We ran LDA+U on trilithium vanadate (Li3VO4) (space group I-42m) and found that its lowest Γ-point phonon frequency excluding acoustic modes (imaginary reported as negative) is 245.4 1/cm, its average electronic part of the relative permittivity is 3.339, its orientationally averaged refractive index in the long-wavelength limit is 1.827 and its optical anisotropy Δn (n_e − n_o) is -0.003.

We ran r2SCAN+D4 on AgKF6 (space group R-3m) and found that its lowest Γ-point phonon frequency excluding acoustic modes (imaginary reported as negative) is -53.06 1/cm, its average electronic part of the relative permittivity is 2.806 and its orientationally averaged refractive index in the long-wavelength limit is 1.675.

We ran MACE-MPA-0 (machine-learned potential) on TiV2SiC4 (space group P3m1) (+0.75% uniaxial deformation along [0001]) and found that its lowest Γ-point phonon frequency excluding acoustic modes (imaginary reported as negative) is 93.84 1/cm.

When In2CuAg3 (space group Pm) (shear strain of +2.25% between the [001] and [010] directions) is calculated with DFT-PBEsol, the lowest Γ-point phonon frequency excluding acoustic modes (imaginary reported as negative) is 60.31 1/cm.